Calculated properties

Calculations on Pd<sub>3</sub>Pt<sub>4</sub>In<sub>2</sub> [C2/m, monoclinic] with r2SCAN yield an elastic constant C<sub>46</sub> of 7.4 GPa.

With r2SCAN+rVV10, we obtain for In<sub>2</sub>SnTe<sub>4</sub> [P-42m, tetragonal] (remark: elastically unstable) an elastic constant C<sub>11</sub> of 27.6 GPa, an elastic constant C<sub>12</sub> of 29.2 GPa, an elastic constant C<sub>13</sub> of 15.8 GPa, an elastic constant C<sub>33</sub> of 23.5 GPa, an elastic constant C<sub>44</sub> of -29.2 GPa and an elastic constant C<sub>66</sub> of 12.6 GPa.